Simulation summary

* D019 MoIr3, Cr_Mo center, 1 in 6: r2SCAN electronic density of states near the Fermi level (within about 0.4 eV) 0.654 states/eV per atom
* Hf2TiN3 (space group No. 11): N12-SX electronic density of states near the Fermi level (within about 0.4 eV) 0.274 states/eV per atom
* Hf6PdAs2 (space group No. 157): OFR2 electronic density of states near the Fermi level (within about 0.4 eV) 0.602 states/eV per atom
* CsFe2P2 (space group No. 139): HSE06 electronic density of states near the Fermi level (within about 0.4 eV) 0.480 states/eV per atom
* HfNbS2Te2 (space group No. 8): HSE06+D3(BJ) (remark: doubtful: the average over energy may be far from the value at the Fermi level itself, and can even change the other way) electronic density of states near the Fermi level (within about 0.4 eV) 0.386 states/eV per atom
* Hf2W2C3Si (space group P63/mmc): vdW-DF-cx electronic density of states near the Fermi level (within about 0.4 eV) 0.355 states/eV per atom
* Sr2MgGa3Al4 (space group C222), Li substituting for Ga (5-fold site), 1 in 9: r2SCAN+D3(BJ) electronic density of states near the Fermi level (within about 0.4 eV) 0.257 states/eV per atom
* Ti3AuH3 (space group Pm-3n): HSE06 electronic density of states near the Fermi level (within about 0.4 eV) 0.228 states/eV per atom
* RuAl12 (space group Im-3): PBEsol electronic density of states near the Fermi level (within about 0.4 eV) 0.281 states/eV per atom, isotropic shear modulus μ (Hill approximation) 63.38 GPa, Hill Young's modulus E_H 157.0 GPa, single-crystal elastic constant C11 180.6 GPa, single-crystal elastic constant C12 60.03 GPa, single-crystal elastic constant C44 65.55 GPa
* Pd6TeS (space group Amm2): PBEsol electronic density of states near the Fermi level (within about 0.4 eV) 0.615 states/eV per atom
* Y2PdGa (space group No. 225), Pd_Ga[0] center, 32-atom cell: HSE06 electronic density of states near the Fermi level (within about 0.4 eV) 0.463 states/eV per atom
* Cu5Al4 (space group No. 139): r2SCAN+rVV10 electronic density of states near the Fermi level (within about 0.4 eV) 0.282 states/eV per atom
* Hf5Fe2Au (space group No. 140), Nb_Hf center (14-fold site), 1 in 20: r2SCAN electronic density of states near the Fermi level (within about 0.4 eV) 0.826 states/eV per atom
* HfTa2Si2 (space group No. 127): PBEsol electronic density of states near the Fermi level (within about 0.4 eV) 0.296 states/eV per atom, isotropic shear modulus μ (Hill approximation) 129.6 GPa, Hill Young's modulus E_H 319.9 GPa, single-crystal elastic constant C11 389.5 GPa, single-crystal elastic constant C12 91.80 GPa, single-crystal elastic constant C13 129.6 GPa
* ScZrSi (space group P-62m): r2SCAN+SOC electronic density of states near the Fermi level (within about 0.4 eV) 0.988 states/eV per atom
* Pd3Cu4 (space group No. 148): r2SCAN (remark: doubtful: the average over energy may be far from the value at the Fermi level itself, and can even change the other way) electronic density of states near the Fermi level (within about 0.4 eV) 0.516 states/eV per atom
* SrCa2LaIr (space group No. 123), Sc_Sr center, 16.7% Sc: r2SCAN electronic density of states near the Fermi level (within about 0.4 eV) 0.742 states/eV per atom
* Mn3FeNi12 (space group No. 65): PBEsol electronic density of states near the Fermi level (within about 0.4 eV) 0.987 states/eV per atom, electron spin polarization in an energy window around E_F 4.69 %, maximum site-projected spin moment 3.130 μB
* MgPd2Au5 (space group No. 55), Ni_Pd center, 1 in 8: r2SCAN electronic density of states near the Fermi level (within about 0.4 eV) 0.296 states/eV per atom
* Hf3FeN (space group No. 63), Al_Fe center, 1 in 6: PBEsol electronic density of states near the Fermi level (within about 0.4 eV) 0.664 states/eV per atom
* Pt5NiGeSi2 (space group No. 8): HSE12s electronic density of states near the Fermi level (within about 0.4 eV) 0.172 states/eV per atom
* Ti2AlN (space group P63/mmc): MS2 electronic density of states near the Fermi level (within about 0.4 eV) 0.415 states/eV per atom
* Sr2Pd4GeBi3 (space group P-4m2), neutral Pd vacancy (site 2 of 3), 30-atom cell: HSEsol electronic density of states near the Fermi level (within about 0.4 eV) 0.432 states/eV per atom
* RuWO5 (space group No. 38), Se_O center (next to 2 Ru and 1 W), 1 in 20: PBEsol (remark: doubtful: the cells may differ in a second way, such as a distortion that only some of them made, so their differences needn't come from the stated change) electronic density of states near the Fermi level (within about 0.4 eV) 0.253 states/eV per atom
* K3WS4 (space group I-43m): HISS electronic density of states near the Fermi level (within about 0.4 eV) 0.520 states/eV per atom
* LaZrNi8B2 (space group No. 191), La_Ni[0] center (6-fold site), 36-atom cell: HSE06 electronic density of states near the Fermi level (within about 0.4 eV) 0.407 states/eV per atom
* Sr2Mg6Sn3 (space group No. 157), Mg_Sn[0] center, 33-atom cell: HSEsol electronic density of states near the Fermi level (within about 0.4 eV) 0.305 states/eV per atom
* ordered Hf0.5Ti1.5Ga (space group No. 26), V_Ga[0] center (next to 1 Hf and 8 Ti), 24-atom cell: LDA electronic density of states near the Fermi level (within about 0.4 eV) 1.281 states/eV per atom
* La4InGe (space group No. 11), V_La[0] center (next to 2 Ge and 1 In), 24-atom cell: HISS electronic density of states near the Fermi level (within about 0.4 eV) 0.776 states/eV per atom
* Au7Cd3 (space group C2/m): r2SCAN+rVV10 electronic density of states near the Fermi level (within about 0.4 eV) 0.270 states/eV per atom
* NbTi3O8 (space group No. 25): HSE12s electronic density of states near the Fermi level (within about 0.4 eV) 0.277 states/eV per atom
* Ca3Cu2O4Br2 (space group No. 139), Cl_Br center, 10% Cl: rVV10 electronic density of states near the Fermi level (within about 0.4 eV) 0.155 states/eV per atom